{"formula": "TiN (100), bare", "case": "reaction Ru(EtCp)(dmpd) → Ru(dmpd)* + EtCp* (Ru(EtCp)(dmpd) = (2,4-dimethylpentadienyl)(ethylcyclopentadienyl)ruthenium) at a full inhibitor layer of aniline (bound by aniline → C6H6N* + ½ H2; 4.5 per nm²), 1.78 nm² cell, gas at 10 Pa", "xc": "transition-state theory on rev-vdW-DF2//r2SCAN+rVV10", "remark": "not checked against measurements; a structure isn't fully relaxed; a surface atom is drawn up, over an unknown barrier; from a constrained structure, not a true saddle; its electronic state is in doubt; the final products' energy is unknown; with estimated vibrations", "common logarithm of the net per-site reaction rate in s⁻¹ at 150 °C, competition from other reactions ignored": -63.7, "common logarithm of the net per-site reaction rate in s⁻¹ at 250 °C, competition from other reactions ignored": -51.8, "common logarithm of the net per-site reaction rate in s⁻¹ at 350 °C, competition from other reactions ignored": -43.6}
{"formula": "gaseous RuO3F", "case": "name: fluorotrioxoruthenium", "xc": "r2SCAN-D4//ωB97X-D3(BJ)", "remark": "not checked against measurements; the double hybrid and the other functionals disagree", "vertical ionization potential [eV]": 10.30, "first adiabatic ionization energy [eV]": 10.09, "anion VDE [eV]": 3.40}